Computed values

Ba2Mg6In in C2/m by PBEsol → electronic DOS in a window of about ±0.4 eV centered on the Fermi energy 0.639 states/eV per atom
tetragonal Rh3Pt in I4/mmm, neutral vacant Rh site (site 2 of 2), 32-atom cell by r2SCAN+D3(BJ) → electronic DOS in a window of about ±0.4 eV centered on the Fermi energy 1.429 states/eV per atom
A15 Nb3Si in Pm-3n, Re dopant on a Nb site, 1 in 24 by WC → electronic DOS in a window of about ±0.4 eV centered on the Fermi energy 1.009 states/eV per atom
trigonal CuZnO2 in P3m1, Bi dopant on a Cu site, 25% Bi by WC → electronic DOS in a window of about ±0.4 eV centered on the Fermi energy 0.519 states/eV per atom